* Li(NH₃)I (Cmc2₁, orthorhombic): DFT-HSE06 calculated direct band gap 5.25 eV, calculated band gap including spin-orbit coupling 4.95 eV, calculated SOC-corrected minimum direct gap 4.95 eV
* C₁₄H₁₁N₅ (P1̄, triclinic): DFT-HSE06 calculated direct band gap 3.75 eV, calculated band gap including spin-orbit coupling 3.69 eV
* FeP₃O₁₁ (C2/c, monoclinic): DFT-HSE06 calculated direct band gap 4.04 eV
* CaLaCrVO6 (Pc): DFT-HSE06 calculated direct band gap 2.81 eV
* AuAsAt (P1̄, triclinic): DFT-HSE06 calculated direct band gap 1.17 eV, calculated band gap including spin-orbit coupling 0.67 eV, calculated SOC-corrected minimum direct gap 0.98 eV
* TlCoGaO₄ (Imma, orthorhombic): DFT-HSE06 calculated direct band gap 1.38 eV, calculated band gap including spin-orbit coupling 1.38 eV
* scheelite calcium tungstate: DFT-HSE06 calculated direct band gap 5.71 eV, calculated band gap including spin-orbit coupling 5.67 eV, calculated SOC-corrected minimum direct gap 5.67 eV
* GeAsSe (Pnna): DFT-HSE06 calculated direct band gap 2.37 eV, calculated band gap including spin-orbit coupling 2.25 eV
* AmTiSiO₅ (Cc, monoclinic): DFT-HSE06 calculated direct band gap 1.10 eV
* KCdCo₂Cl₈ (P1̄, triclinic): DFT-HSE06 calculated direct band gap 0.42 eV
* MgHgS₂ (Cm, monoclinic): DFT-HSE06 calculated direct band gap 2.54 eV, calculated band gap including spin-orbit coupling 2.49 eV, calculated SOC-corrected minimum direct gap 2.52 eV
* CaCo₂(PO₄)₂ (C2/c, monoclinic): r2SCAN+U calculated direct band gap 3.43 eV
* Nb₁₂O₂₉(SeO₄) (C2, monoclinic): DFT-HSE06 calculated direct band gap 3.59 eV, calculated band gap including spin-orbit coupling 3.47 eV
* ThSe₂Br₂ (C2/m, monoclinic): DFT-HSE06 calculated direct band gap 2.33 eV, calculated band gap including spin-orbit coupling 2.26 eV, calculated SOC-corrected minimum direct gap 2.30 eV
* Pb5H2Cl12 (P-1): r2SCAN+rVV10 calculated direct band gap 3.97 eV, calculated band gap including spin-orbit coupling 3.21 eV
* C₂H₄O₆P₂Sn₂ (P2₁/c, monoclinic): DFT-HSE06 calculated direct band gap 4.75 eV, calculated band gap including spin-orbit coupling 4.72 eV, calculated SOC-corrected minimum direct gap 4.74 eV